First-principles data

crystal & symmetry & case & method & remark & result \\
\hline
In2TeS & P4/mmm & - & DFT (PBE) & - & E$_{form}$ -0.09 eV per atom \\
ordered Sn$_{0.25}$Ge$_{0.75}$O$_2$ & No. 65 & -3% strain applied along the [001] axis & DFT (PBE) & - & distance from Sn to its farthest first-shell neighbor 2.097 Å; mean transverse strain ε$_{trans}$ 1.149 % \\
MoNbS$_3$Se & - & 2D sheet, biaxial in-plane strain ε = -1% & GFN1-xTB (tight binding) & - & calculated bandgap energy 0.00 eV \\
HfZr2Ta5Si4 & Cmm2 & - & MACE-MPA-0 (machine-learned potential) & - & lowest zone-center optical phonon frequency (negative if imaginary) 62.35 cm⁻¹ \\
Al3B3N5As & Amm2 & - & r2SCAN meta-GGA & doubtful & average DOS within approximately ±0.4 eV of the Fermi level 0.147 states/eV per atom \\
Ti$_2$YKO$_6$ & No. 38 & - & DFT (PBE) & - & V/N 12.1 Å³/atom \\
Sn$_3$Mg$_5$Rb$_2$ & No. 139 & - & PET-OMAD-S (machine-learned potential) & - & E$_{form}$ -0.23 eV per atom \\
ordered CuCl$_{0.8}$Br$_{0.2}$ & No. 139 & - & DFT (PBEsol) & - & E$_{form}$ -0.24 eV per atom \\
RuHf$_2$N$_3$ & No. 164 & - & SevenNet-l3i5 (machine-learned potential) & - & E$_{form}$ -0.96 eV per atom \\
monoclinic AlGaO$_3$ & No. 12 & - & DFT (PBEsol) & - & reciprocal of the direction-averaged inverse hole effective mass 4.180 m_e \\
Ni$_3$CoSi$_8$ & No. 221 & (001) biaxial strain, ε = +1% & GFN1-xTB (tight binding) & - & E(ε) − E(0) 0.622 meV per atom; mean in-plane stress σ$_∥$ (positive = tensile) 0.669 GPa \\
AlSc$_2$YN$_4$ & No. 160 & - & DFT (PBE) & - & single-crystal elastic constant C33 414.5 GPa; single-crystal elastic constant C44 120.5 GPa; Poisson's ratio ν$_H$ in the Hill approximation 0.239; isotropic aggregate V$_P$ 8.666 km/s; polycrystalline transverse sound velocity 5.075 km/s; Debye temperature from elastic wave velocities 741.5 K \\